## Pt₂NiAg₂Cu₇ (Pmm2), (001) biaxial strain, ε = +1%
DFT (LDA) results
mean atomic volume: 12 Å^3/atom

## In₆NP₃Sb₂ (P3m1), [11̄00] axis strained uniaxially by -0.8%
PET-OMat-S (machine-learned potential) results
mean atomic volume: 28 Å^3/atom

## Ti₆AlSiC₄ (P6̄m2), [112̄0] axis strained uniaxially by -3%
DFT (LDA) results
mean atomic volume: 12 Å^3/atom

## MnFePtNi₉ (Amm2)
DFT (PBEsol) results
mean atomic volume: 11 Å^3/atom

## YPt₂CdP (P4/nmm)
SevenNet-0 (machine-learned potential) results
remark: doubtful: it relaxed to a cell whose proportions differ from the given one's by over 8%
mean atomic volume: 20 Å^3/atom

## Rb4PtPdC4 (P-3m1)
PET-OMat-S (machine-learned potential) results
mean atomic volume: 27 Å^3/atom

## InAlN₂ (P3m1), [0001] axis strained uniaxially by -1.5%
WC results
mean atomic volume: 13 Å^3/atom

## half-Heusler ErNiBi
DFT (r2SCAN) results
mean atomic volume: 22 Å^3/atom